First-principles data

When FeGaO3 (Pc2_1n, Pna21) at ambient pressure is measured, the ordered moment is 4.5 μB (for Fe, Fe2 site). We ran PBEsol on iron gallium oxide (FeGaO3) in R32 (P = 4 GPa) and found that its largest local magnetic moment (spin contribution) is 3.376 μB.

We ran r²SCAN on lithium bismuth chromium oxide (LiBiCr2O6) in Cmm2 and found that its largest local magnetic moment (spin contribution) is 2.080 μB.